First-principles data

C2221 Y3TaO7(110)/I41/amd GdVO4(100) | r²SCAN+rVV10 with HSE06 band edges (remark: 4f levels left out) | band offset VBM(film) − VBM(substrate) 0.626 eV | band offset CBM(film) − CBM(substrate) 1.23 eV
P63/mmc MoTe2(0001)/Amm2 La4O4Se3(110) | r²SCAN+rVV10 with HSE06 band edges | band offset VBM(film) − VBM(substrate) -0.189 eV | band offset CBM(film) − CBM(substrate) -1.21 eV
F-43m GaAs(100)/I-42m Cu2ZnGeSe4(001) | r²SCAN+rVV10 with HSE06 band edges | band offset VBM(film) − VBM(substrate) 0.832 eV | band offset CBM(film) − CBM(substrate) 1.34 eV
F-43m ZnS(110)/P-43m Cu3TaS4(110) | r²SCAN+rVV10 with HSE06 band edges | band offset VBM(film) − VBM(substrate) -0.873 eV | band offset CBM(film) − CBM(substrate) -0.316 eV
C2/c LaNbO4(010)/C2/c PrNbO4(010) | r²SCAN+rVV10 with HSE06 band edges (remark: 4f levels left out) | band offset VBM(film) − VBM(substrate) 0.0610 eV | band offset CBM(film) − CBM(substrate) 0.0837 eV
R-3m LiRhO2(10-14)/F-43m InP(100) | r²SCAN+rVV10 with HSE06 band edges | band offset VBM(film) − VBM(substrate) -0.874 eV | band offset CBM(film) − CBM(substrate) 1.13 eV
Fm-3m Mg2Si(111)/P-3m1 CaI2(0001) | r²SCAN+rVV10 with HSE06 band edges | band offset VBM(film) − VBM(substrate) 3.76 eV | band offset CBM(film) − CBM(substrate) 0.0153 eV
P-4m2 AlInP2(112) [zincblende (110)]/Pnma NaMgF3(010) | r²SCAN+rVV10 with HSE06 band edges | band offset VBM(film) − VBM(substrate) 5.45 eV | band offset CBM(film) − CBM(substrate) -1.98 eV